Calculated properties

RPBE//rev-vdW-DF2 predicts that the reaction HCO* → CO* + H* on Hf/N-terminated HfN(100) (remark: no saddle was found on the path) has a top of the proposed energy profile, referenced to the adsorbed reactant of 0.64 eV.

RPBE//rev-vdW-DF2 predicts that the reaction Si2H6* → 2 SiH3* on Ni/Si-terminated NiSi(111) precovered with 1.9 Me-amd per nm² (1.54 nm² cell, Me-amd: N,N'-dimethylacetamidinate) (remark: an adsorbed state may be short-lived; the search may have missed a lower arrangement of the layer; the barrier may be far too high, as the top wasn't joined to the reactant; getting through the layer probably has a higher barrier; no saddle, as the path falls straight to the products; the reactant is unbound in this method, so this means little) has a top of the proposed energy profile, referenced to the adsorbed reactant of 0.27 eV.